compound  case  theory  remark  charge-state transition level (0/-1) under the CBM [eV]  charge-state transition level (-1/-2) under the CBM [eV]  acceptor ionization energy (0/-1) [eV]  charge-state transition level (-1/-2) referenced to the VBM [eV]
low-density amorphous InGaZnO4 (mass density 5.53 g/cm³) containing an O_i defect  at a site where it rests at charge 0 as a peroxide ion, with O bonded to Zn at 2.00 Å, Ga at 2.05 Å, In at 2.38 Å, and O bonded to Zn at 1.97 Å, Zn at 2.11 Å  HSE06 hybrid DFT  a learned potential made the glass; not checked against measurements, and a related check on crystals missed; a single hole may be bound too weakly; one site in one model; includes a lasting rearrangement of the glass  1.08  1.19  1.53  1.41